Q: What does HSE06 give for the complex formed by a copper interstitial and an aluminum-for-hafnium substitution in baddeleyite-type HfO₂ (charge -1, spin 1/2, about C1 symmetry, nucleus: Hf with 7 O at 2.07 to 2.26 Å and 1 Cu at 2.71 Å, 2.71 Å from the atom with the most spin) (remark: hardly checked against measurements for such a metal; this charge is never the stable one; the orbital term is left out, and may be large; the isotropic part lacks core polarization)?
A: The isotropic ¹⁷⁷Hf hyperfine coupling a is 1.73 MHz and the axial ¹⁷⁷Hf hyperfine coupling b (A∥ = a + 2b) is 4.44 MHz.

Task: estimate the DD-RSH-CAM result for B on Nb's site in ferroelectric LiNbO3 (R3c) (remark: the carriers may be the host's own; a charge may not be stable).
Answer: transition level above valence band (+4/+3) 1.27 eV and transition level below conduction band (+4/+3) 4.92 eV

Q: What does DD-PBE0 on HSE06 geometries give for a ruthenium-for-silicon substitution in 4H-SiC (4H polytype, charge -1, spin 1/2, on the hexagonal site of Si, about Cs symmetry, nucleus: Si with 4 C at 1.86 to 1.90 Å, 3.09 Å from the atom with the most spin) (remark: the isotropic part lacks core polarization)?
A: The isotropic ²⁹Si hyperfine coupling a is -21.2 MHz and the axial ²⁹Si hyperfine coupling b (A∥ = a + 2b) is -1.32 MHz.

Task: estimate the RPBE on rescaled rev-vdW-DF2 geometries result for substitutional Nb at the Al site 4.1 Å below the Al/Co-terminated CoAl(110) surface (remark: the same calculation in rev-vdW-DF2 missed its lab check on pure metals).
Answer: substitution energy (Nb taken from solid Nb, Al returned to solid Al) 0.85 eV

Task: estimate the harmonic transition-state theory on RPBE//rev-vdW-DF2 result for the reaction Ni(CH2CHCH2)(Cp)* → Ni(cyclo[CCHCHCHCH])(CH2CHCH2)* + H* on Ni/Si-terminated NiSi(010) (axes b < a < c) (remark: the barrier may be far too high, as the path may not begin at the reactant's lowest pose).
Answer: log10 of the forward rate constant in s⁻¹ (200 °C) 5.1, log10 of the forward rate constant in s⁻¹ (300 °C) 6.6, log10 of the forward rate constant in s⁻¹ (400 °C) 7.6 and log10 of the reaction probability per collision from the gas (300 °C) -7.3

Task: estimate the PBEsol result for the band of the bend of GeH bonded to B and two Ge (mixed with the Ge-B stretch of BH2 bonded to two Ge; skeletal bend at GeH bonded to B and two Ge; the lower in wavenumber of 2 such; one mode per cell) at the reacting site after the step BH3(g) → BH2* + H* (at the two atoms of one dimer (bare Ge and bare Ge)) on clean Ge(001)-2×1 (2.6 nm² cell) (remark: not checked against measurements; other bonds also changed, which the equation doesn't show; the product may have lower forms; rough, from few k-points).
Answer: infrared intensity (per cell, summed over both in-plane directions) 24 km/mol

Q: What does optB86b-vdW on r²SCAN geometries give for vacancy-mediated silicon self-diffusion in ZrSi₂ (Cmcm) (self-diffusion, lattice parameters c < a < b) (remark: not checked against measurements; activation energies built on it missed their lab check)?
A: The migration barrier (along [001]) is 1.13 eV and the upper bound on the migration barrier (in all three dimensions) is 1.54 eV.

Task: estimate the HSE06-D3(BJ)//r²SCAN+rVV10 result for the etch step (*Si)(*SiF)SiF2 + F2(g) → (*Si)SiF3 + *SiF2 (F2 breaking the Si-Si chain bond; once the site has reacted with 1 F2) on F-terminated Si(110) (one F per surface Si atom) (lateral cell size: 1.25 nm²) (remark: r2SCAN+rVV10 missed its lab check on barriers; a lower path may exist; for an etchant aimed at that atom, though a free one may go elsewhere).
Answer: activation barrier (from the adsorbed state) 0.20 eV, transition-state energy (relative to the separated reactants) 0.14 eV and overall barrier (largest rise from any state to a later one) 0.20 eV